First-principles data

formula, space group, system, functional, remark, result
PdPt2Te3Se3, R3, -, optB88-vdW, -, mean atomic volume 24 Å^3/atom
Sr2LaAgF8, "I4/mmm, No. 139", -, WC, -, mean atomic volume 16 Å^3/atom
NbNi5, "Cmmm, No. 65", -, r2SCAN meta-GGA, -, "electronic DOS in a window of about ±0.2 eV centered on the Fermi energy 0.837 states/eV per atom; G_H 93.47 GPa; aggregate Young's modulus Y (VRH) 246.4 GPa; Poisson's ratio (Hill) 0.318; polycrystalline longitudinal sound velocity 6.141 km/s; speed of sound (shear waves, polycrystal) 3.172 km/s"
Na2YBiTe3Se, "Pm, No. 6", "(010) biaxial strain, ε_∥ = +2%, ε_⊥ = 0", DFT (PBEsol), -, strain energy per atom 5.228 meV/atom; average in-plane stress (σ_xx + σ_yy)/2 (tensile > 0) 1.325 GPa
BaSeSO6, "R3, No. 146", "(0001) biaxial strain, ε_∥ = +1.6%, ε_⊥ = 0", PET-OMAD-S+D3(BJ) (machine-learned potential), without LO-TO splitting, highest phonon wavenumber at q = 0 (without LO–TO splitting) 1221 cm-1
W3TiC4, "P-6m2, No. 187", -, r2SCAN meta-GGA, doubtful: two programs disagree under PBEsol, electronic DOS in a window of about ±0.2 eV centered on the Fermi energy 0.310 states/eV per atom; maximum local spin moment 0.378 Bohr magnetons
Ge7SSe5Te, R3m, -, MS0, doubtful: it includes the strain energy of another functional's geometry, enthalpy of formation -0.1 eV atom⁻¹
LaYLuAlO6, "R3, No. 146", -, r2SCAN meta-GGA, doubtful: two programs disagree under PBEsol, average electron effective mass 1.41 m_e
GeTe2, Pbcn, -, r2SCAN meta-GGA, -, cell parameter a 6.085 Å; b lattice parameter 7.721 Å; unit-cell parameter c 7.935 Å; calculated density 5.841 g/cm3; ⟨d_NN⟩ 2.848 Å; average distance d_avg from Ge to the 6 nearest atoms 3.026 Å
Ni3In2Sn, "P6/mmm, No. 191", -, HSE06 hybrid DFT, without LO-TO splitting, highest phonon wavenumber at q = 0 (without LO–TO splitting) 255 cm-1
Ba4BiCl5, Immm, -, DFT (PBEsol), -, "G_H 11.69 GPa; aggregate Young's modulus Y (VRH) 30.55 GPa; Poisson's ratio (Hill) 0.306; polycrystalline longitudinal sound velocity 3.155 km/s; speed of sound (shear waves, polycrystal) 1.667 km/s"
Mg3ZnO4, P-6m2, -, DFT (PBEsol), -, mean atomic volume 11 Å^3/atom